GaN (gallium mononitride) (No. 186), H interstitial at a perfect basal screw dislocation, Burgers vector 1/3⟨11-20⟩, line along ⟨11-20⟩, core structure: shuffle set, in the middle of a six-membered ring, one defect per 12.7 Å of line
functional: DFT-r2SCAN
d_NN(H) at the dislocation core, q = +1: 1.02 Å
Löwdin Q(H), core site, charge state +1: 0.27 e
lowest-energy site to core center distance (q = +1): 1.5 Å
excess Voronoi volume of its most stable site in the clean dislocation core, for charge state +1: 1.4 %